optB88-vdW predicts that tetragonal Ag3SbTe4 (I-42m) has a mean density of states in a window of roughly ±0.2 eV centred on E_F of 0.347 states/eV per atom.
r2SCAN+D3(BJ) gives 1T-NbTe2 a mean density of states in a window of roughly ±0.2 eV centred on E_F of 0.628 states/eV per atom and a ⟨v_F⟩ of 4.560 10⁵ m/s.